amorphous InGaZnO4, O atom (bonded to 3 Ga; 3.92 Å from the defect) at an O vacancy (charge 0; the missing O was bonded to 3 In and 1 Ga; nearest metals In at 1.5 Å, In at 2.1 Å, Ga at 2.5 Å, In at 2.8 Å and Ga at 3.5 Å) by LAK on r²SCAN geometries (remark: such values missed their lab check; a learned potential made the glass) → C_Q(¹⁷O) 6.11 MHz
alpha-quartz SiO2 (P3_221, #154), Li(i), q = +1 by r2SCAN (remark: such values missed their lab check) → mean initial-state O 1s binding energy shift of 4 atoms at 2.0 Å from the defect centre, relative to the pristine crystal 1.53 eV, mean initial-state O 1s binding energy shift of 2 atoms at 3.0 Å from the defect centre, relative to the pristine crystal 0.95 eV, mean initial-state O 1s binding energy shift of 3 atoms at 3.4 Å from the defect centre, relative to the pristine crystal 0.86 eV